1. FrVTe₂ (001) [C2/c, monoclinic], slab thickness = 5.6 Å: DFT (PBEsol) E_vac − E_VBM 4.37 eV